Computed values

Compound	Space group	Functional	Optical birefringence	Refractive index
TlBiTe2	P6_3/mmc	r2SCAN, of the electrons alone, at long wavelengths	0.046	4.564